DFT results

1. L10 AuAg, (110) surface plane, 10.3-Å-thick slab: GGA-PBE work function 4.7 eV